Computed values

* BaCuGa2 [#63]: r2SCAN average DOS within approximately ±0.2 eV of the Fermi level 0.437 states/eV per atom, Hill-averaged shear modulus GH 28.68 GPa, Hill-averaged Young's modulus 72.76 GPa, isotropic Poisson ratio (VRH) 0.268, longitudinal sound velocity vl (polycrystalline) 3.826 km/s, shear sound speed (polycrystalline) 2.153 km/s
* Y2ZrSb3 [#139], (110)-oriented surface, slab thickness = 12.0 Å: r2SCAN average nearest-neighbor distance 2.952 Å, slab thickness d between the centres of the outermost atoms 9.564 Å, shortest interatomic distance 2.789 Å
* SnTe2 [Pa-3]: PBEsol atomic volume 34.8 Å³ per atom
* Pb4Cd2S3Se3 [#12]: PBEsol formation energy from the elements -0.52 eV per atom